Simulation summary

| compound | space group | theory | average La Bader charge [e] | average Ga Bader charge [e] | average Ge Bader charge [e] |
|---|---|---|---|---|---|
| GaGeLa₃ | Pmmn, #59 | r²SCAN | 1.04 | -1.43 | -1.69 |